At the r2SCAN level, Rb<sub>2</sub>BaBi<sub>2</sub>O<sub>7</sub> (I4/mmm, no. 139) shows an average atomic basin volume of rubidium from Bader analysis of 25.6 Å³, an average atomic basin volume of barium from Bader analysis of 21.7 Å³, an average atomic basin volume of bismuth from Bader analysis of 12.8 Å³ and an average atomic basin volume of oxygen from Bader analysis of 15.1 Å³.

At the r2SCAN level, CaGe<sub>2</sub>F<sub>6</sub> (C2/c, no. 15) shows an average atomic basin volume of calcium from Bader analysis of 12.1 Å³, an average atomic basin volume of germanium from Bader analysis of 23.2 Å³ and an average atomic basin volume of fluorine from Bader analysis of 17.5 Å³.